Computed values

Crystal & Case & Method & Remark & Result \\
\hline
bare wurtzite ZnO(10-10) & S atom (in SH; bonded to H, and to 2 Zn of the surface) of reacted H2S (split into SH (on Zn) and H (on O)), coverage 0.75 per nm² & r2SCAN+rVV10 & other products may be lower & sulfur–hydrogen bond length 1.35 angstrom; shortest adsorbate–surface S–Zn distance 2.34 angstrom; maximum S–Zn bond distance to the substrate 2.43 angstrom; vertical distance above the highest heavy atom of the adsorbate-free surface 1.9 angstrom \\
Ge(100)-(2×1), with one SH and one H on each dimer, and every SH on the same side of the row & surface S atom (bonded to H and Ge, and to Hf of the adsorbate; level with the adsorbate-free surface's top heavy atom) beside the adsorbed product of the step S-H* + HfCl4 → S-HfCl3* + HCl, coverage 0.78 per nm² & r2SCAN+rVV10 & the product may have lower forms & sulfur–hydrogen bond length 1.35 angstrom; sulfur–germanium bond length 2.33 angstrom; S–Hf bond length to the adsorbate 2.69 angstrom \\